DFT results

* hexagonal Ti10Ge3As3 (P-62m): DFT-r2SCAN As 4s orbital occupancy per atom 1.5, occupied As 4s band center relative to the Fermi level -12.37 eV, As 4p orbital occupancy per atom 3.8, occupied As 4p band center relative to the Fermi level -4.47 eV